{"formula": "hydrogen interstitial near the interface between orthorhombic HfO2(100) and amorphous SiO2", "case": "1.0 Å from interface 2 in a-SiO2, bonded to 1 O for q = +1 and to 1 Hf + 1 Si for q = -1", "xc": "HISS", "remark": "one site in one model; a metastable level in HSE06; the H stays a proton, with its electrons on the stack's own atoms; the same calculation in HSE06 missed its lab check", "position of the +1/0 level above the valence-band top of orthorhombic HfO2 [eV]": 6.23, "position of the 0/-1 level above the valence-band top of orthorhombic HfO2 [eV]": 4.24}